DFT results

crystal & symmetry & method & result \\
\hline
(10$\bar{1}$7) SnBiAsS surface & R3m, No. 160 & r2SCAN+rVV10 & E$_{surf}$ 0.48 J/m2 \\
Sc$_{6}$Mg$_{2}$Zn & I4/mmm, No. 139 & DFT-LDA & cell volume per atom 21.2 A^3/atom \\